Simulation summary

* amorphous SiO2 with 4.1 OH/nm², reaction O-H* + Ta(NMe2)5 → O-Ta(NMe2)4* + HNMe2 (Ta(NMe2)5 = pentakis(dimethylamido)tantalum), 1.45 nm² surface unit cell, gas-phase pressure of 10 Pa: transition-state theory on r2SCAN+rVV10 (remark: this method missed its lab check on sticking probabilities; a lower path may exist; one patch of a glass that a learned potential made; the slab has a lower form) log10 of the prefactor of the reaction from the adsorbed state in s⁻¹ (250 °C) 12.9, log10 of the rate constant of the reaction from the adsorbed state in s⁻¹ (250 °C) 13.0, log10 of the reverse rate constant in s⁻¹ (250 °C) 9.3, log10 of the reaction probability per collision (250 °C) 0.0